DFT results

At the LDA level, trigonal nickel indium tin antimonide (Ni4In3Sn2Sb) (P3m1, No. 156) (constrained to the Pd4In3Sn2Sb lattice) shows a density of states within about 0.2 eV of the Fermi level of 0.465 states/eV per atom.

At the SevenNet-l3i5 (machine-learned potential) level, rhombohedral strontium lanthanum tin oxide (SrLa2SnO6) (R3, No. 146) (R3 configuration, 67% heteroatomic pairs) (remark: doubtful: a label or description may not fit the structure that was computed) shows an energy relative to the R3 order with 71% unlike pairs of 0.297 meV/atom.

At the PET-OMat-S (machine-learned potential) level, tetragonal lithium indium gallium telluride (Li2InGaTe4) (I-42m, No. 121) shows a bulk modulus of 26 GPa.

At the r²SCAN level, trigonal barium strontium cobalt oxide (BaSrCo4O8) (P-31m, No. 162) (remark: not the ground state) shows a density of 4.779 g/cm³, a mean distance to the nearest neighbour of 1.967 Å, a lattice constant a of 5.391 Å, a lattice constant c of 8.127 Å and a mean distance from the Co site to its 4 nearest neighbours of 1.848 Å.

At the r²SCAN level, CrB-type WB ((001) biaxial strain, ε_∥ = +2.4%, ε_⊥ = 0) shows a mean distance to the nearest neighbour of 2.113 Å, a shortest distance from W to its first shell of neighbours of 2.354 Å and a longest distance from W to its first shell of neighbours of 2.555 Å.

At the SevenNet-l3i5 (machine-learned potential) level, tetragonal InPbTeF (P4/nmm, No. 129) (remark: without LO-TO splitting) shows a highest zone-center phonon frequency of 197 cm⁻¹.

According to r²SCAN, FePb4 (P4/mcc) (on the lattice of FeSn4) (remark: doubtful) has a shear modulus (Hill average) of 17.76 GPa, a Young's modulus (Hill average) of 50.31 GPa, an elastic constant C11 of 183.8 GPa, an elastic constant C12 of 90.84 GPa, an elastic constant C13 of 74.01 GPa and an elastic constant C33 of 106.9 GPa.

According to r²SCAN, monoclinic MgBe3Ge4P8 (C2, No. 5) ((001) plane strained biaxially by -1.5%) has a hole mass (harmonic mean over directions) of 0.318 m_e, an energy relative to the unstrained cell of 5.196 meV/atom and a mean in-plane stress, positive in tension of -2.947 GPa.

At the r²SCAN level, a 2D sheet of NpSO5 shows a largest spin moment on one atom of 0.788 μB.

According to MACE-MPA-0+D3(BJ) (machine-learned potential), CaBi2ZrO6 (R3) has a volume of 15 Å³ per atom.

At the GGA-PBEsol level, tetragonal Co-Ni-Ag compound CoNi4Ag3 (P4mm, No. 99) ((100) plane strained biaxially by +3%) shows a density of states within about 0.2 eV of the Fermi level of 1.128 states/eV per atom, a spin polarisation near the Fermi level of -67.11 %, a largest spin moment on one atom of 1.798 μB, an energy relative to the unstrained cell of 10.97 meV/atom and a mean in-plane stress, positive in tension of 4.265 GPa.

At the HSE level, tetragonal LiIn3Sb2Te2 (P-4m2, No. 115) shows a theoretical smallest direct gap of 0.964 eV.

At the HISS level, tetragonal Ti-Nb-Mo-Ni compound Ti2Nb2MoNi (P4mm, No. 99) shows a theoretical band gap of 0.0 eV.

At the SOGGA11 level, tetragonal lithium uranium oxide (Li4UO5) (I4/m, No. 87) shows a formation energy of -2.2 eV per atom. In experiments on Li4UO5 (I4/m), the formation enthalpy is -2639.4 kJ/mol (298.15 K, solution calorimetry).

At the HSE level, Zn3Y2O6 (R3m) shows a theoretical band gap of 3.1 eV.

At the PET-OMat-S (machine-learned potential) level, CdCr2VO6 (R3) (R3 order with 38% unlike pairs) shows an energy relative to the R3 order with 100% unlike pairs of 4.471 meV/atom.

At the PET-OMat-S (machine-learned potential) level, Mg2PdCu3 (R-3m) shows a lowest optical phonon at the zone centre (negative if imaginary) of 75.50 cm⁻¹.

At the HSE level, orthorhombic Ga2AlN2P (Imm2, No. 44) ((010) plane strained biaxially by -0.5%) shows a theoretical smallest direct gap of 1.225 eV and a median energy of the optical transitions of 7.048 eV.

At the PET-OMat-S (machine-learned potential) level, tetragonal Sc-Co-Ga compound Sc5Co4Ga (P4/mmm, No. 123) shows a volume of 16 Å³ per atom.

At the GGA-PBEsol level, hexagonal titanium vanadium germanide (TiVGe) (P-62m, No. 189) (constrained to the TiCoGe lattice) shows a mean distance to the nearest neighbour of 2.428 Å and a mean distance from the V site to its 12 nearest neighbours of 2.639 Å.

According to GGA-PBEsol, orthorhombic tantalum iron boride (TaFe2B4) (Immm, No. 71) has a volume of 8 Å³ per atom.

According to PBEsol+DMFT, tetragonal lithium calcium ruthenium oxide (LiCa2RuO6) (I4/m, No. 87) (+1.6% axial strain in the [110] direction) has a largest lasting moment of a d shell in the paramagnet of 0.510 μB, a largest instantaneous moment of a d shell of 1.751 μB and a mass enhancement of the quasiparticles of 1.346.

According to r2SCAN+rVV10, cubic Lu-Pt compound LuPt7 (Fm-3m, No. 225) (remark: doubtful) has a density of states within about 0.2 eV of the Fermi level of 0.958 states/eV per atom.

At the r²SCAN level, monoclinic Sc2Nb2Fe2SiGe3 (Cm, No. 8) ((100) plane strained biaxially by -1.5%) shows a theoretical band gap of 0.0 eV.